Computed values

[r2SCAN+rVV10] Ni(001) on Si3N4(10−10) (β-silicon nitride structure): interlayer distance at the interface = 1.65 angstrom